formula, case, method, remark, ⟨σ_ion v⟩ for Maxwellian electrons at kT_e = 2 eV [m³/s], ⟨σ_ion v⟩ for Maxwellian electrons at kT_e = 3 eV [m³/s], ⟨σ_ion v⟩ for Maxwellian electrons at kT_e = 5 eV [m³/s], ⟨σ_ion v⟩ for Maxwellian electrons at kT_e = 10 eV [m³/s]
gaseous Mo(CO)2(PF3), name: dicarbonyl(trifluorophosphine)molybdenum, binary-encounter-Bethe (BEB) theory on Hartree-Fock orbitals with an ωB97M-V threshold, not checked against measurements; Hartree-Fock's electronic state may differ from DFT's, 6.5e-16, 3.9e-15, 2.1e-14, 1e-13
gaseous CoH, name: cobalt monohydride, binary-encounter-Bethe (BEB) theory on Hartree-Fock orbitals with an ωB97M-V threshold, not checked against measurements; Hartree-Fock's electronic state may differ from DFT's, 4e-16, 2.2e-15, 1e-14, 3.9e-14
gaseous BF2Cl, name: chlorodifluoroborane, binary-encounter-Bethe (BEB) theory on Hartree-Fock orbitals with an ωB97M-V threshold, not checked against measurements, 3.4e-17, 4.4e-16, 4.2e-15, 2.9e-14
gaseous GaF3(CO), name: carbonyltrifluorogallium, binary-encounter-Bethe (BEB) theory on Hartree-Fock orbitals with an ωB97M-V threshold, not checked against measurements; its ionization threshold is unsure, 1.4e-17, 2.6e-16, 3.3e-15, 2.9e-14
gaseous InMe3, name: trimethylindium (TMIn), binary-encounter-Bethe (BEB) theory on Hartree-Fock orbitals with an ωB97M-V threshold, not checked against measurements, 4.8e-16, 3.4e-15, 2e-14, 9.8e-14
gaseous InFI2, name: fluorodiiodoindium, binary-encounter-Bethe (BEB) theory on Hartree-Fock orbitals with an ωB97M-V threshold, not checked against measurements, 4.9e-16, 3.9e-15, 2.4e-14, 1.1e-13
gaseous GeMe3(OtBu), name: (tert-butoxy)trimethylgermane, binary-encounter-Bethe (BEB) theory on Hartree-Fock orbitals with an ωB97M-V threshold, not checked against measurements, 3.9e-16, 3.5e-15, 2.6e-14, 1.5e-13
gaseous HfCl3(NiPr2), name: trichloro(diisopropylamido)hafnium, binary-encounter-Bethe (BEB) theory on Hartree-Fock orbitals with an ωB97M-V threshold, not checked against measurements; Hartree-Fock's electronic state may differ from DFT's, 4.7e-16, 4.4e-15, 3.3e-14, 1.9e-13
gaseous NHF2, name: difluoroamine, binary-encounter-Bethe (BEB) theory on Hartree-Fock orbitals with an ωB97M-V threshold, not checked against measurements, 1.8e-17, 2.1e-16, 2.1e-15, 1.6e-14
gaseous CrBr2, name: chromium dibromide, binary-encounter-Bethe (BEB) theory on Hartree-Fock orbitals with an ωB97M-V threshold, not checked against measurements; its ionization threshold is unsure; Hartree-Fock's electronic state may differ from DFT's, 3.5e-16, 3e-15, 1.9e-14, 9.1e-14
gaseous Y(SiH3)Cl2, name: dichloro(silyl)yttrium, binary-encounter-Bethe (BEB) theory on Hartree-Fock orbitals with an ωB97M-V threshold, not checked against measurements; Hartree-Fock's electronic state may differ from DFT's, 5e-16, 3.9e-15, 2.4e-14, 1.2e-13
gaseous Al(O)H, name: hydridooxoaluminium, binary-encounter-Bethe (BEB) theory on Hartree-Fock orbitals with an ωB97M-V threshold, not checked against measurements, 2.1e-16, 1.6e-15, 9.3e-15, 4.3e-14
gaseous GaMe(dmae), name: (2-dimethylaminoethoxo)(methyl)gallium, binary-encounter-Bethe (BEB) theory on Hartree-Fock orbitals with an ωB97M-V threshold, not checked against measurements, 1e-15, 5.2e-15, 2.7e-14, 1.3e-13
gaseous GaH2Br, name: bromodihydridogallium, binary-encounter-Bethe (BEB) theory on Hartree-Fock orbitals with an ωB97M-V threshold, not checked against measurements, 2.3e-16, 2e-15, 1.3e-14, 6.2e-14
gaseous AlMe(NCO), name: (isocyanato)(methyl)aluminium, binary-encounter-Bethe (BEB) theory on Hartree-Fock orbitals with an ωB97M-V threshold, not checked against measurements, 5e-16, 2.9e-15, 1.5e-14, 7.2e-14
gaseous ZrCpH, name: (cyclopentadienyl)hydridozirconium, binary-encounter-Bethe (BEB) theory on Hartree-Fock orbitals with an ωB97M-V threshold, not checked against measurements; Hartree-Fock's electronic state may differ from DFT's, 1.9e-15, 8.9e-15, 3.8e-14, 1.5e-13